At the GGA-PBE level, the yttrium gallium oxide YGa3O6 [R3] shows an a-axis lattice constant of 5.249 angstrom, a c of 13.93 angstrom, a density of 5.907 g/cm^3 and a ⟨dNN⟩ of 1.984 angstrom.
In experiments on unstrained CdSnO3 (perovskite type, Pnma), the density is 7.615 g/cm³ (X-ray cell volume). At the GGA-PBE level, the cadmium tin oxide CdSnO3 [Cm] (+1% (100) biaxial strain) shows an a-axis lattice constant of 13.50 angstrom, a cell length b of 3.304 angstrom, a c of 6.844 angstrom, a density of 6.892 g/cm^3, a ⟨dNN⟩ of 2.125 angstrom and a smallest first-neighbour distance of cadmium of 2.241 angstrom.
According to GGA-PBEsol, Sr2ZrTiO6 [I4/m] has an a-axis lattice constant of 5.618 angstrom, a c of 8.085 angstrom, a density of 5.340 g/cm^3, a ⟨dNN⟩ of 2.099 angstrom, a smallest first-neighbour distance of zirconium of 2.078 angstrom and a longest Zr–neighbour distance in the first coordination sphere of 2.078 angstrom.
At the GGA-PBEsol level, KLaTiNbO6 [F-43m] (at 2.5 GPa) shows an a-axis lattice constant of 7.859 angstrom, a density of 5.675 g/cm^3, a ⟨dNN⟩ of 2.119 angstrom and an average Ti-site bond length (6 nearest neighbors) of 1.950 angstrom.
At the GGA-PBEsol level, HgZnSSe [P3m1] (+0.5% (11-20) biaxial strain) shows an a-axis lattice constant of 4.033 angstrom, a c of 6.819 angstrom, a density of 6.551 g/cm^3, a ⟨dNN⟩ of 2.444 angstrom, a smallest first-neighbour distance of sulfur of 2.410 angstrom and a longest S–neighbour distance in the first coordination sphere of 2.510 angstrom.
According to GGA-PBEsol, the scandium silver sulfide ScAgS2 [R3m] has an a-axis lattice constant of 3.702 angstrom, a c of 20.28 angstrom, a density of 4.490 g/cm^3 and a ⟨dNN⟩ of 2.481 angstrom.
As measured, Cu (Fm-3m) has a = 3.61 Å (fcc, 298 K) and a density of 8940 kg/m³ (annealed). According to GGA-PBEsol, fcc Cu has an a-axis lattice constant of 3.578 angstrom, a density of 9.213 g/cm^3, a ⟨dNN⟩ of 2.530 angstrom and a smallest separation between any copper atom and another atom of 2.530 angstrom.
At the GGA-PBEsol level, the indium gallium aluminum nitride InGaAl2N4 [P-42m] shows an a-axis lattice constant of 4.562 angstrom, a c of 4.546 angstrom, a density of 5.170 g/cm^3 and a ⟨dNN⟩ of 1.945 angstrom.
According to GGA-PBEsol, the cadmium zinc oxide CdZn3O4 [P3m1] (-1.5% (0001) biaxial strain) has an a-axis lattice constant of 3.244 angstrom, a c of 11.04 angstrom, a density of 6.147 g/cm^3, a ⟨dNN⟩ of 1.977 angstrom, a smallest first-neighbour distance of cadmium of 2.145 angstrom and a longest Cd–neighbour distance in the first coordination sphere of 2.187 angstrom.
At the GGA-PBEsol level, the zirconium platinum silicide ZrPtSi2 [Pmc21] (-2% uniaxial strain parallel to [010]) shows an a-axis lattice constant of 3.087 angstrom, a cell length b of 6.781 angstrom, a c of 6.184 angstrom, a density of 8.785 g/cm^3, a ⟨dNN⟩ of 2.545 angstrom and a smallest first-neighbour distance of silicon of 2.461 angstrom.
At the GGA-PBE level, DyCoTl intermetallic [Pnma] shows an a-axis lattice constant of 7.383 angstrom, a cell length b of 4.783 angstrom and a c of 7.150 angstrom.
At the GGA-PBEsol level, Ga3Al2AsSb4 [Cm] (-1% (001) biaxial strain) shows an a-axis lattice constant of 14.02 angstrom, a cell length b of 4.240 angstrom, a c of 10.47 angstrom, a density of 5.026 g/cm^3, a ⟨dNN⟩ of 2.566 angstrom and a smallest first-neighbour distance of arsenic of 2.457 angstrom.